Calculated properties

At the DFT (PBEsol) level, CsAlC<sub>2</sub>S<sub>5</sub>O in P1 (remark: doubtful) shows a mean electronic relative permittivity of 5.178 and a long-wavelength refractive index (mean over directions) of 2.276.
According to DFT (r2SCAN), Cs<sub>2</sub>PbS<sub>2</sub>O<sub>8</sub> in R-3m has a mean electronic relative permittivity of 2.897, a long-wavelength refractive index (mean over directions) of 1.702 and a birefringence (extraordinary less ordinary index) of -0.068.
According to DFT (PBEsol), Sr<sub>2</sub>As<sub>2</sub>O<sub>2</sub>Te<sub>3</sub> in C2/m (remark: doubtful) has a mean electronic relative permittivity of 19.25 and a long-wavelength refractive index (mean over directions) of 4.387.
At the DFT (PBEsol) level, Cs<sub>4</sub>TlI<sub>4</sub>Cl in I4 shows a mean electronic relative permittivity of 3.137, a long-wavelength refractive index (mean over directions) of 1.771 and a birefringence (extraordinary less ordinary index) of -0.078.
In experiments on CaC2 (I4/mmm), the size of the birefringence is 0.05 (at 589 nm). In experiments on CaC2 (tetragonal, I4/mmm), the refractive index is 1.75 (at 589 nm, 298 K). According to DFT (r2SCAN), calcium dicarbide in P4<sub>2</sub>/mnm has a mean electronic relative permittivity of 3.481, a long-wavelength refractive index (mean over directions) of 1.866 and a birefringence (extraordinary less ordinary index) of -0.076.
According to DFT (r2SCAN), Ca4ScGa5O13 in I-4 (remark: doubtful: the cells may differ in a second way, such as a distortion that only some of them made, so their differences needn't come from the stated change) has a mean electronic relative permittivity of 3.014.
At the DFT (PBEsol) level, Ga<sub>3</sub>BP<sub>4</sub> in R3m (uniaxially strained by -2% along [0001]) (remark: doubtful) shows a mean electronic relative permittivity of 10.70 and a long-wavelength refractive index (mean over directions) of 3.272.
At the AK13 level, Ag<sub>3</sub>SeF in R3 (with the lattice vectors of Ag<sub>3</sub>SF) shows a mean electronic relative permittivity of 6.227 and a long-wavelength refractive index (mean over directions) of 2.495.